- BaHfS3 [I4/mcm]: PBEsol (remark: doubtful) m_h* (harmonic average over directions) 0.357 mₑ
- MoS3SeW [P3m1]: rev-vdW-DF2 theoretical min. direct gap 0.987 eV
- Cr3GaO [Pm-3m], under an applied pressure of 5 GPa: PBEsol lowest zone-centre optic mode frequency (negative when imaginary) 58.78 1/cm
- AuNiO2 [P63/mmc], -1.5% uniaxial strain along [1-100]: LDA average DOS within approximately ±0.2 eV of the Fermi level 0.627 states/eV per atom, spin polarisation in the vicinity of the Fermi level 37.38 %, highest spin moment of any atom 0.365 μ_B
- Cd6S2Se3Te [P31m], +2.4% uniaxial strain parallel to [0001]: HSE06@PBE theoretical energy band gap 1.6 eV
- Al2BLa [P6_222]: revTPSS average DOS within approximately ±0.4 eV of the Fermi level 0.478 states/eV per atom
- AlBMn3 [Pm-3m], under an applied pressure of 10 GPa: LDA average DOS within approximately ±0.2 eV of the Fermi level 1.088 states/eV per atom, spin polarisation in the vicinity of the Fermi level -21.79 %, highest spin moment of any atom 1.408 μ_B
- CsSe6Te2 [R-3m]: MACE-MPA-0 (machine-learned potential) lowest zone-centre optic mode frequency (negative when imaginary) -38.01 1/cm
- O2Ti [P6_222]: revPBE theoretical energy band gap 3.5 eV; vs observed: O2Ti (phase not stated): band gap 3.05 eV (above 800 K)
- SiSeBr2 [C2/m]: rVV10 theoretical energy band gap 0.0 eV
- NaLiVO2 [Cm], +1.5% uniaxial strain along [010]: PBE average DOS within approximately ±0.4 eV of the Fermi level 0.470 states/eV per atom, highest spin moment of any atom 1.796 μ_B, energy relative to the unstrained structure 1.376 meV per atom, uniaxial stress (tension positive) 2.437 GPa
- Br2Cd, two-dimensional structure: PBE+D3(BJ) valence band maximum below the vacuum level 7.0 eV
- GeSi6C7 [R3m], +0.5% uniaxial strain along [11-20]: GFN1-xTB (tight binding) (remark: doubtful) electron effective mass m* 0.52 mₑ
- AgKTe [P4/nmm], +1% uniaxial strain parallel to [100]: HSE03 theoretical min. direct gap 1.428 eV
- BiSbSe3 [C2/m]: HSE06@PBE (remark: doubtful: the step to a band edge, which was taken from another method's bands, may not hold here) theoretical energy band gap 0.5 eV
- Hf2O8SiSn [I-4m2], (001) biaxial strain, ε = +3%: SevenNet-l3i5 (machine-learned potential) energy relative to the unstrained structure 21.39 meV per atom, mean in-plane stress σ_∥ (positive = tensile) 8.827 GPa
- HfSiO4 [I41md], at 15 GPa: LDA theoretical min. direct gap 3.243 eV
- Ga3InTe4 [P3m1], (0001) biaxial strain, ε = +1%: PBE+D3(BJ) cell volume per atom 31 Å³ per atom
- L12 MnNi3: MS2 net spin moment 1.4 Bohr magnetons per atom; vs observed: saturation moment per atom 1.02 μB (atomically ordered)
- Mg5O6Zn [Cmmm]: PET-OMat-S (machine-learned potential) cell volume per atom 10 Å³ per atom
- Nb: PBEsol ρ_calc 8.839 g cm⁻³, average nearest-neighbor distance 2.830 Å, a-axis lattice constant 3.268 Å, average Nb-site bond length (8 nearest neighbors) 2.830 Å; vs observed: density 8.57 g/cm³ (cubic, 298 K), a = 3.301 Å (bcc, 298 K)
- S3Se5W4 [Cm], (100) biaxial strain, ε = -1.5%: PBE+D3(BJ) maximum first-shell bond length around selenium 2.529 Å, lattice strain Δd/d_0 of the (100) planes 0.556 %
- KS3Ta [R3c]: vdW-DF-cx formation energy -1.3 eV atom⁻¹
- WMoTe4, sheet: r²SCAN conduction band minimum below the vacuum level 3.8 eV